- Cl7CsTi2(100) in P21/m, top layer Cs, then Cl: r2SCAN+U+rVV10 sphere-integrated magnetic moment of the topmost titanium atoms 0.78 Bohr magnetons
- BiCaO6Ru(0001) in P-31c, top layer a half layer of Ca, then 3 O: r2SCAN sphere-integrated magnetic moment of the topmost ruthenium atoms 1.30 Bohr magnetons
- La11O26V4(11-2) in P-1, top layer 6 O, then 2 O: r2SCAN sphere-integrated magnetic moment of the topmost vanadium atoms 0.55 Bohr magnetons
- CuMnPt2(111) in P4/mmm, top layer CuMnPt2, then CuMnPt2: r2SCAN sphere-integrated magnetic moment of the topmost manganese atoms 4.19 Bohr magnetons
- Cr6LaS8(10-11) in R-3, top layer a half layer of La, then S: r2SCAN sphere-integrated magnetic moment of the topmost chromium atoms 3.06 Bohr magnetons
- CuF5Ni(01-1) in P-1, top layer F, then F and CuNiF: r2SCAN sphere-integrated magnetic moment of the topmost nickel atoms 1.73 Bohr magnetons, sphere-integrated magnetic moment of the topmost copper atoms 0.05 Bohr magnetons
- Mn3O10Sr4(100) in Cmce, top layer a half layer of O, then 2 O and Sr4Mn3O4: r2SCAN+U sphere-integrated magnetic moment of the topmost manganese atoms 2.44 Bohr magnetons
- ZrFe5P3 in Pnma, (001) surface, ending in P over Fe and Fe: r2SCAN sphere-integrated magnetic moment of the topmost iron atoms 2.44 Bohr magnetons
- NaMnGe2O6 in C2/c, (110) surface, ending in O over MnO: r2SCAN+U sphere-integrated magnetic moment of the topmost manganese atoms 3.25 Bohr magnetons
- Ba3Cu2Er2O10Pt(11-1) in C2/m, top layer O, then BaCu: r2SCAN (remark: 4f moments left out) sphere-integrated magnetic moment of the topmost copper atoms 0.52 Bohr magnetons
- AuBa2CoN(100) in P4/mmm, top layer a half layer of BaAu, then BaCoN: r2SCAN sphere-integrated magnetic moment of the topmost cobalt atoms 1.42 Bohr magnetons
- CuGd2RbS4(001) in Cmcm, top layer a half layer of RbCuS, then S: r2SCAN sphere-integrated magnetic moment of the topmost gadolinium atoms 6.95 Bohr magnetons